1. aminated m-HfO2(001) (3.8 μ-NH2 nm⁻², 3.8 μ-OH nm⁻²), O atom (bonded to O, and to Hf of the surface; accepting an H bond from N) of intact adsorbed O3, coverage = 0.95/nm2: HSE06 ΔSCF on r²SCAN+rVV10 geometries (remark: not checked against measurements; the surface is metastable, as it has a lower form; at best metastable, as a reacted form is lower; a bond of the surface opens) core-level O 1s binding-energy shift (relative to O bonded to O in gaseous O3) -5.89 eV
2. a-GaZnO (Ga:Zn = 1:1), O atom (of those within 4 Å) whose 1s level changes most at an O vacancy (charge +2): r²SCAN ΔSCF (remark: not checked against measurements; a learned potential made the glass; without the cell's charged background, about 0.2 eV higher per unit of positive charge; most sites include a lasting rearrangement of the glass) core-level O 1s binding-energy shift (relative to its element's mean in the defect-free film, mean over the 5 sites where it's bonded to 3 Ga and 1 Zn) 0.99 eV, core-level O 1s binding-energy shift (relative to its element's mean in the defect-free film, mean over the 7 sites where it's bonded to 1 Ga and 2 Zn) -0.17 eV
3. α-cristobalite SiO2(101) surface with 4.9 single silanol groups per nm², O atom (in C4FeO4; bonded to C; O-C 1.14 Å; one of 2 alike) of the adsorbed product of the step Fe(CO)5 → Fe(CO)4* + CO, coverage = 0.61/nm2: PBEsol ΔSCF on r²SCAN+rVV10 geometries (remark: not checked against measurements; the product may have lower forms; less sure, as electrons probably drifted into a level that the hole pulls down) core-level O 1s binding-energy shift (relative to O bonded to C in gaseous Fe(CO)5, a mean over 5 such atoms) -0.95 eV
4. bare Al(111) surface, O atom (bonded to H and C, and to Al of the surface) of intact adsorbed iPrOH, coverage = 0.91/nm2: RPBE ΔSCF on r²SCAN+rVV10 geometries (remark: not checked against measurements) core-level O 1s binding-energy shift (relative to O bonded to H and C in gaseous iPrOH, after adding the adsorbate-free surface's work function) -0.52 eV
5. bare Cu(111) surface, O atom (bonded to C and Ti) of intact adsorbed Ti(OiPr)4, coverage = 0.67/nm2: RPBE ΔSCF on r²SCAN+rVV10 geometries (remark: not checked against measurements; the hole is probably overscreened in this small cell; a charge-transfer final state, so the main line may lie higher) core-level O 1s binding-energy shift (relative to O bonded to C and Ti in gaseous Ti(OiPr)4, after adding the adsorbate-free surface's work function) 0.69 eV
6. corundum (Al2O3), magnesium–zirconium defect pair (Mg_Al–Zr_Al), charge 0, atom: O with 2 Al at 1.81 to 1.91 Å, 1 Zr at 1.95 Å and 1 Mg at 2.13 Å, 2.0 Å from the defect: r²SCAN ΔSCF (remark: such values missed their lab check) core-level O 1s binding-energy shift (relative to the perfect crystal) -0.09 eV, initial-state part of the O 1s shift (relative to the perfect crystal) 0.17 eV, final-state (screening) part of the O 1s shift (relative to the perfect crystal) -0.26 eV
7. hafnon (HfSiO4), fluorine–yttrium defect pair (F_O–Y_Hf), charge 0, atom: O with 1 Si at 1.61 Å, 1 Hf at 2.18 Å and 1 Y at 2.21 Å, 2.2 Å from the defect: r²SCAN ΔSCF (remark: such values missed their lab check) core-level O 1s binding-energy shift (relative to the perfect crystal) -0.37 eV, initial-state part of the O 1s shift (relative to the perfect crystal) -0.46 eV, final-state (screening) part of the O 1s shift (relative to the perfect crystal) 0.09 eV
8. SiO2/Si(110) interface, O atom (bonded to 2 Si at 1.62 to 1.66 Å with an angle of 136°; 3.8 Å from the defect's centre; 0.2 Å into the amorphous SiO2 from the interface) at interstitial H (charge -1; 1.3 Å into the amorphous SiO2 from the interface) in a stack: HSE06 ΔSCF (remark: atoms' shifts narrowly missed their lab check; one small model of the interface) core-level O 1s binding-energy shift (relative to the same atom without the defect) -0.24 eV
9. HfO2/SiO2/Si(001), added O atom (bonded to 2 Si at 1.61 to 1.65 Å with an angle of 137°; 0.8 Å into the Si from the Si/SiO2 interface at the channel's upper face) at interstitial O (charge 0; 0.8 Å into the Si from the Si/SiO2 interface at the channel's upper face) in a stack: PBEsol ΔSCF on HSE06 geometries (remark: atoms' shifts narrowly missed their lab check; one small model of the interface; includes this model's interface dipole) core-level O 1s binding-energy shift (relative to the mean line inside the amorphous SiO2 on the channel's upper face without the defect) -1.07 eV, initial-state part of the O 1s shift (relative to the mean line inside the amorphous SiO2 on the channel's upper face without the defect) -0.13 eV, final-state (screening) part of the O 1s shift (relative to the mean line inside the amorphous SiO2 on the channel's upper face without the defect) -0.94 eV
10. amorphous multicomponent oxide with In, Ga and Zn cations in a mole ratio of 4:1:1, O atom (neighbours In at 2.09 Å (which has 4 O), In at 2.14 Å (5 O), In at 2.19 Å (5 O), In at 2.29 Å (6 O); 2.28 Å from the defect) at an O vacancy (charge +2; the missing O was bonded to 4 In; nearest metals In at 2.2 Å, In at 2.4 Å, In at 2.5 Å, In at 2.7 Å and In at 3.6 Å): LAK ΔSCF on r²SCAN geometries (remark: not checked against measurements; a learned potential made the glass; without the cell's charged background, about 0.2 eV higher per unit of positive charge) core-level O 1s binding-energy shift (relative to its element's mean in the defect-free film) 1.01 eV
11. a-InGaO (In:Ga = 1:1), O atom (of a hydroxyl; neighbours Ga at 2.09 Å (which has 4 O), In at 2.40 Å (6 O), In at 2.40 Å (6 O); H at 0.973 Å; 0.97 Å from the defect) at interstitial H (charge -1; as a hydroxyl; nearest metals Ga at 2.6 Å, In at 2.6 Å, In at 2.6 Å, Ga at 3.1 Å and In at 3.2 Å): LAK ΔSCF on r²SCAN geometries (remark: a learned potential made the glass; it may ionize in a larger cell; metals trap two of the electrons, and in HSE06 such forms are almost never as stable as charge +1; includes a lasting rearrangement of the glass; without the cell's charged background, about 0.2 eV higher per unit of positive charge) core-level O 1s binding-energy shift (relative to its element's mean in the defect-free film) 0.80 eV
12. Al2O3/Si(001) interface, O atom (bonded to 3 Al at 1.76 to 1.99 Å; 2.4 Å from the defect's centre; 5.1 Å into the amorphous Al2O3 from the interface) at an O vacancy (charge 0; 6.7 Å into the amorphous Al2O3 from the interface) in a stack: HSE06 ΔSCF (remark: atoms' shifts narrowly missed their lab check; one small model of the interface; includes a wider rearrangement of the stack) core-level O 1s binding-energy shift (relative to the mean line inside the amorphous Al2O3 without the defect) -0.51 eV